We ran DSH on Rb₂HOBr (space group P2₁/m, No. 11) (-0.5% uniaxial strain along [001]) and found that its computed direct gap Eg,dir is 7.581 eV.

When MgY₃C (space group Pm3̄m, No. 221) is calculated with r²SCAN-L, the N(E) within ~0.2 eV of EF is 1.286 states/eV per atom.

When Zr₂Ag₃ (space group P4/nmm, No. 129) is calculated with GGA-PBEsol (remark: without LO-TO splitting), the ω_max(Γ) is 219 cm-1.

When Ba2SrIn (space group P4/mmm) is calculated with PET-OMat-S (machine-learned potential), the Voigt–Reuss–Hill shear modulus is 8.40 GPa, the isotropic Young's modulus in the Voigt–Reuss–Hill (VRH) scheme is 20.98 GPa, the c11 is 27.17 GPa, the c12 is 11.14 GPa, the c13 is 8.92 GPa and the c33 is 17.26 GPa.